Within DD-r2SCAN, Tc on Ga's site in wurtzite GaN (P63mc) (in its lowest form at each charge) (remark: not checked against measurements) is found to have a relaxation volume (charge 0) of 3.9 Å³, a slope of the formation energy with tensile biaxial strain in the (001) plane (charge 0) of -108 meV/% and a slope of the formation energy with tensile strain under uniaxial stress along [100] (charge 0) of -36 meV/%. Within RPBE//rev-vdW-DF2, loss of the cyclic C(CHCH3)CHCHCHCHCH ligand from adsorbed Mo(cyclo-C(CHCH3)CHCHCHCHCH) to the Mo(110) surface, leaving Mo* (remark: this method puts whole depositions too far uphill) is found to have a reaction energy (each species adsorbed separately) of -0.30 eV. Within r²SCAN, Al on Si's site next to Mg on Si's site in alpha-quartz SiO2 (P3221) (charge -1, C1 symmetry) is found to have a mean distance from Al to 3 O neighbours (for the defect's Al) of 1.712 Å, a bond length O-O (at the defect) of 1.519 Å and a net spin moment of 0 μB. gaseous NiH⁻ (anion of: nickel monohydride) was studied in ωB97M-V//ωB97X-D3(BJ) (remark: a ground state's spin is unsure), where its ground-state spin multiplicity equals 3. A Ga atom (neighbours O at 1.79, 1.83 and 1.88 Å; nearest metal Zn at 3.03 Å; 1.58 Å from the defect) with the most spin in its sphere at an O vacancy (charge +1; the missing O was bonded to 1 Ga and 3 Zn; nearest metals Ga at 1.6 Å, Zn at 2.0 Å, Zn at 2.2 Å, Zn at 2.3 Å and Zn at 3.2 Å) in amorphous Ga-Zn oxide (Ga:Zn = 1:2) was studied in LAK on r2SCAN geometries (remark: a learned potential made the glass; this form is never the stable one in HSE06), where its net s spin on the atom (in its PAW sphere) equals 0.090 electrons, its net p spin on the atom (in its PAW sphere) equals 0.110 electrons and its net d spin on the atom (in its PAW sphere) equals 0.007 electrons. Within harmonic transition-state theory on r2SCAN+rVV10//rev-vdW-DF2, *SiH3N(CH3)2 → *SiH2N(CH3)2 + *H on the Co/Si-terminated CoSi(100) facet (remark: the same calculation in rev-vdW-DF2 missed its lab check on barriers; it probably has a faster way to split; the slab's lower magnetic state isn't used) is found to have a log10 of the forward rate constant in s⁻¹ (200 °C) of 12.6, a log10 of the forward rate constant in s⁻¹ (300 °C) of 12.7, a log10 of the forward rate constant in s⁻¹ (400 °C) of 12.8, a log10 of the backward rate constant in s⁻¹ (300 °C, per site at unit coverages) of 9.7 and a log10 of the reaction probability per collision from the gas (300 °C) of 0.0. Within ωB97X-D3(BJ), the reactant complex of the gas-phase reaction HfI4 + Si(NH2)4 → Hf(NH2)I3 + SiI(NH2)3 (singlet; second reactant: a molecular model of an amino group; surface modeled: silicon nitride) is found to have a Hf-I distance (bond that the reaction breaks) of 2.78 Å, a Hf-I Mayer bond order (bond that the reaction breaks) of 0.99, a Si-N distance (bond that the reaction breaks) of 1.78 Å, a Si-N Mayer bond order (bond that the reaction breaks) of 0.97, a Hf-N distance (bond that the reaction forms) of 2.36 Å and a Hf-N Mayer bond order (bond that the reaction forms) of 0.46. Within PBEsol on rescaled r2SCAN geometries, the V_C–H complex in MoC (#187) (remark: not checked against measurements) is found to have a log10 of the vacancies per host atom needed to trap half of the H (100 °C) of -10.6, a log10 of the vacancies per host atom needed to trap half of the H (400 °C) of -6.1 and a log10 of the vacancies per host atom needed to trap half of the H (800 °C) of -4.1. Within LAK with a full core hole on r2SCAN geometries, an O atom (neighbours Ga at 1.83 Å (which has 5 O), Zn at 2.03 Å (4 O), In at 2.14 Å (6 O), In at 2.25 Å (5 O); 3.19 Å from the defect) at an O vacancy (charge 0; the missing O was bonded to 2 In and 1 Ga; nearest metals Ga at 1.6 Å, In at 1.8 Å, In at 2.4 Å, Ga at 3.3 Å and Zn at 3.4 Å) in a-InGaZnO4 obtained at a quenching rate of 3 K ps⁻¹ (remark: such values missed their lab check; a learned potential made the glass) is found to have a shift of the onset of the O K-edge absorption (relative to the same atom without the defect) of -0.36 eV and a shift of the centroid of the O K-edge absorption (relative to the same atom without the defect) of 0.16 eV. An H atom (neighbours Zn at 1.78 Å (which has 3 O), In at 1.91 Å (4 O); nearest O at 2.67 and 2.74 Å) at an O vacancy holding one H (charge +1; as H on metal; the missing O was bonded to 1 In and 3 Zn; nearest metals In at 2.0 Å, Zn at 2.1 Å, Zn at 2.2 Å, Zn at 2.7 Å and Zn at 3.2 Å) in amorphous 3:1:1 indium-gallium-zinc oxide was studied in LAK on r2SCAN geometries (remark: such values missed their lab check, which had only other elements; a learned potential made the glass), where its quadrupole coupling C_Q of ²H equals 0.062 MHz and its field-gradient asymmetry η equals 0.12. Within r2SCAN+rVV10, a surface Al atom (bonded to 6 Ru and Al, and to O of the adsorbate; 0.1 Å above the adsorbate-free surface's top heavy atom) beside reacted NO (split into N (on Al and Ru) and O (on Al and Ru)) on bare RuAl (110) substrate (coverage 1.00 per nm²) (remark: other products may be lower) is found to have a shortest bond length Al-Ru of 2.54 Å, a longest bond length Al-Ru of 2.66 Å, a bond length Al-Al of 2.96 Å and a bond length Al-O (to the adsorbate) of 1.83 Å. the first-order saddle point along the gas-phase silylation pathway from Si(CH3)4 + Si2H6 to CH3Si(CH3)2SiH3 + SiH3CH3 (singlet path) was studied in ωB97X-D3(BJ), where its Si-C distance (forming bond) equals 2.05 Å and its Si-C Mayer bond order (forming bond) equals 0.64.